Computed values

Q: What does DFT-r2SCAN give for a Zn atom (bonded to 3 O; to 4 O without the defect; 2.82 Å from the defect) at an O vacancy with one H 3.7 Å away (charge -1; as H on metal; the missing O was bonded to 4 Zn; the metals nearest to the vacant site are Zn at 1.3 Å, Zn at 1.7 Å, Zn at 1.7 Å, Zn at 2.8 Å and In at 3.3 Å) in a-InZnO (In:Zn = 1:3) (remark: such values missed their lab check; a learned potential made the glass; it may ionize in a larger cell; metals trap two of the electrons, and in HSE06 such forms are almost never as stable as charge +1; includes a lasting rearrangement of the glass)?
A: The ⁶⁷Zn NMR quadrupolar coupling parameter C_Q is 52.9 MHz and the η_Q is 0.17.